Simulation summary

| compound | symmetry | theory | result | lab value |
|---|---|---|---|---|
| cubic tungsten oxide WO₃ | #217 | r²SCAN | formation energy from the elements -2.31 eV/atom | WO3 (P21/c): formation enthalpy -201.45 kcal/mol (298 K, yellow form) |
| Zr2TiS3Cl3 | Pmmn | r2SCAN+rVV10 | atomic volume 21.6 Å3/atom | - |